Calculated properties

According to HSE06@PBE, Na2TaNbO6 (R-3) (-3% uniaxial strain along [0001], other dimensions held) has a calculated band gap of 4.18 eV.
According to DFT-PBE, a sheet of W2SeTe3 (remark: doubtful) has an electron affinity of 3.46 eV.
According to vdW-DF-C09, Li3Bi (lithium bismuthide) (P63/mmc, #194) (under uniaxial strain of +0.8% in the [11-20] direction) has a lowest optical phonon at the zone centre (negative if imaginary) of 36.93 cm⁻¹.
At the PBE0 level, BN4Sc3 (R-3m, #166) shows a calculated band gap of 1.75 eV.
At the DFT-r2SCAN level, Sr3WO6 (tristrontium tungstate) (R-3, #148) shows a formation energy of -3.00 eV/atom.
According to MACE-MPA-0 (machine-learned potential), WS3 (P6/mmm) (remark: doubtful: it includes the strain energy of another functional's geometry) has a formation energy of -0.04 eV/atom.
According to DFT-PBEsol, ScNi6C2Te2 (Pm) has a mean distance from the Ni site to its first shell of neighbours of 1.864 Å.
At the DFT-PBE level, TaRu (P4/mmm) (started as Cmmm) (remark: doubtful: it includes the strain energy of another functional's geometry) shows an energy relative to the P4/mmm structure of 0.64 meV/atom.
At the DFT-PBEsol level, Mg4SeTe3 (P-4m2, #115) shows a hole mass (harmonic mean over directions) of 0.446 m_e.
According to DFT-PBEsol, GeIrNiSi (Pmc21, #26) (under uniaxial strain of +1.2% in the [001] direction) has a volume of 13.7 Å³/atom.
At the DFT-r2SCAN level, PtIn2 (Fm-3m) (+1% biaxial strain in the (001) plane) shows a lowest optical phonon at the zone centre (negative if imaginary) of 131.1 cm⁻¹.
At the DFT-PBE level, CdS2Zn (P3m1, #156) (under uniaxial strain of +3% in the [11-20] direction) shows a lattice constant a of 3.999 Å, a lattice constant c of 6.589 Å, a density of 4.313 g/cm³, a mean distance to the nearest neighbour of 2.411 Å, a shortest distance from Zn to its first shell of neighbours of 2.352 Å and a longest distance from Zn to its first shell of neighbours of 2.450 Å.
According to DFT-PBEsol, ilmenite-type zinc metastannate (+3% biaxial strain parallel to (0001)) (remark: without LO-TO splitting) has a highest zone-center phonon frequency of 572 cm-1.
According to DFT-PBE, Zr6FeTe2 (P-62m) (-3% biaxial strain in the (0001) plane) has a strain normal to the (0001) plane of 3.204 %.
At the DFT-PBEsol level, InGaSe2 (I222) shows a volume of 24.3 Å³/atom.
As measured, LaCuOSe (P4/nmm) has a hole mass of 1.6 m_e (film, 1.7e+21 carriers per cm³, Mg-doped, degenerate, Drude analysis with Hall data, free-carrier absorption). According to AM05, LaCuOSe (P4/nmm) (-0.5% biaxial strain in the (110) plane) has a hole mass (harmonic mean over directions) of 0.563 m_e, an energy relative to the unstrained cell of 0.370 meV/atom and a mean in-plane stress, positive in tension of -0.683 GPa.
At the DFT-r2SCAN level, MgO5Zn4 (Cm, #8) (-0.5% biaxial strain parallel to (100)) shows a lattice constant a of 10.70 Å, a lattice constant b of 3.215 Å, a lattice constant c of 7.853 Å, a density of 5.149 g/cm³, a mean distance to the nearest neighbour of 1.965 Å and a shortest distance from Mg to its first shell of neighbours of 1.955 Å.
At the Stillinger-Weber (force field) level, CdHgS4Zn2 (Cm, #8) (-2% biaxial strain parallel to (100)) shows a volume of 21.7 Å³/atom.
According to MACE-MPA-0 (machine-learned potential), BInPSb (R3m, #160) (at 3 GPa) (remark: without LO-TO splitting) has a highest zone-center phonon frequency of 556 cm-1.
At the PBE+D3(BJ) level, Cd2Mg2Se3Te (Cm, #8) (+2.4% biaxial strain parallel to (001)) shows a calculated band gap of 1.19 eV.
According to r2SCAN+D3(BJ), Bi2Sb2STe5 (C2/m) has a volume of 32.4 Å³/atom.
At the PW91 level, AgIn2Sn2 (I4mm, #107) shows a density of states within about 0.2 eV of the Fermi level of 0.453 states/eV per atom.
At the r2SCAN+D3(BJ) level, H12CuSnN2O6 (P-1) shows a lattice constant a of 4.778 Å, a lattice constant b of 5.510 Å, a lattice constant c of 6.601 Å, a density of 3.210 g/cm³ and a mean distance to the nearest neighbour of 1.093 Å.
At the PBE+D3(BJ) level, Cd2MgSe4Zn (Pm, #6) shows a volume of 27.0 Å³/atom.